Simulation summary

At the r2SCAN level, ScNiAs2 [P4/nmm] shows a scandium 3d density of states at the Fermi energy per eV per scandium atom of 0.79, a nickel 3d density of states at the Fermi energy per eV per nickel atom of 1.33, an arsenic 4s density of states at the Fermi energy per eV per arsenic atom of 0.027 and an arsenic 4p density of states at the Fermi energy per eV per arsenic atom of 0.45.
According to r2SCAN, Y5Sc5Si6 [No. 38] has an yttrium 4d density of states at the Fermi energy per eV per yttrium atom of 0.66, a scandium 3d density of states at the Fermi energy per eV per scandium atom of 0.95 and a silicon 3p density of states at the Fermi energy per eV per silicon atom of 0.084.
At the r2SCAN level, Sc2Zr5In [No. 38] shows a scandium 3d density of states at the Fermi energy per eV per scandium atom of 0.94, a zirconium 4d density of states at the Fermi energy per eV per zirconium atom of 1.17, an indium 5s density of states at the Fermi energy per eV per indium atom of 0.038 and an indium 5p density of states at the Fermi energy per eV per indium atom of 0.32.
At the r2SCAN level, Pd2PtSe4 [No. 74] shows a palladium 4d density of states at the Fermi energy per eV per palladium atom of 0.38, a platinum 5d density of states at the Fermi energy per eV per platinum atom of 0.12 and a selenium 4p density of states at the Fermi energy per eV per selenium atom of 0.34.
According to r2SCAN, ZrNb2Al5 [I4/mmm] has a zirconium 4d density of states at the Fermi energy per eV per zirconium atom of 0.62, a niobium 4d density of states at the Fermi energy per eV per niobium atom of 0.70 and an aluminum 3p density of states at the Fermi energy per eV per aluminum atom of 0.16.
According to r2SCAN, Ta4NbMn [No. 123] has a tantalum 5d density of states at the Fermi energy per eV per tantalum atom of 0.66, a niobium 4d density of states at the Fermi energy per eV per niobium atom of 0.97 and a manganese 3d density of states at the Fermi energy per eV per manganese atom of 0.49.
At the r2SCAN+U level, bixbyite-type Ni2O3 shows a nickel 3d density of states at the Fermi energy per eV per nickel atom of 0.22 and an oxygen 2p density of states at the Fermi energy per eV per oxygen atom of 0.30.
According to r2SCAN, Sr2Ag [No. 140] has a strontium 4d density of states at the Fermi energy per eV per strontium atom of 0.83 and a silver 4d density of states at the Fermi energy per eV per silver atom of 0.026.